{"formula": "S4 Y2 Zn1", "sg": "Pnma", "xc": "DFT (r2SCAN)", "V/N [A^3/atom]": 24.0}
{"formula": "GaSe0.25Te0.75", "sg": "P63/mmc", "case": "random solid solution", "xc": "r2SCAN+rVV10", "V/N [A^3/atom]": 29.1}
{"formula": "Sc2S2.25Se0.75", "sg": "Fddd", "case": "random solid solution", "xc": "DFT (r2SCAN)", "V/N [A^3/atom]": 22.1}
{"formula": "Zr0.5Sc0.5Si", "sg": "Cmcm", "case": "random solid solution", "xc": "DFT (r2SCAN)", "V/N [A^3/atom]": 17.8}
{"formula": "Nb2.25Cr0.75B4", "sg": "Immm", "case": "random solid solution", "xc": "DFT (r2SCAN)", "V/N [A^3/atom]": 10.0}
{"formula": "Au1 Ba2 Si1", "sg": "R3m", "xc": "r2SCAN+rVV10", "V/N [A^3/atom]": 38.6}
{"formula": "Hf0.762W0.238Se2", "sg": "P-3m1", "case": "random alloy", "xc": "r2SCAN+rVV10", "V/N [A^3/atom]": 24.2}
{"formula": "Si1.889Te1.111N4", "sg": "P63/m", "case": "random alloy", "xc": "DFT (r2SCAN)", "remark": "The cell didn't keep the structure that is given, since its atoms moved up to 1.8 Å from their sites, so its values are those of a distorted form", "V/N [A^3/atom]": 12.7}
{"formula": "La0.5Ca0.5VO3", "sg": "Pnma", "case": "random solid solution", "xc": "r2SCAN+U", "V/N [A^3/atom]": 11.5}
{"formula": "AgAlSe0.5S1.5", "sg": "I-42d", "case": "random solid solution", "xc": "DFT (r2SCAN)", "V/N [A^3/atom]": 22.0}
{"formula": "Cu5 Sn2 Te7", "sg": "C2", "xc": "r2SCAN+rVV10", "V/N [A^3/atom]": 27.6}
{"formula": "Mg2 O3 Sr1", "sg": "Immm", "xc": "DFT (r2SCAN)", "V/N [A^3/atom]": 12.2}
{"formula": "Ba6Nb2O11", "sg": "P1", "xc": "DFT (r2SCAN)", "V/N [A^3/atom]": 17.7}
{"formula": "Pt0.35Mo0.65S2", "sg": "R3m", "case": "random solid solution", "xc": "r2SCAN+rVV10", "remark": "The cell didn't keep the structure that is given, since its atoms moved up to 1.4 Å from their sites, so its values are those of a distorted form", "V/N [A^3/atom]": 19.3}
{"formula": "P2 S6 Sr2", "sg": "P21/c", "xc": "DFT (r2SCAN)", "V/N [A^3/atom]": 24.2}
{"formula": "Mn2 S4 Zn1", "sg": "Fd-3m", "xc": "DFT (r2SCAN)", "V/N [A^3/atom]": 18.5}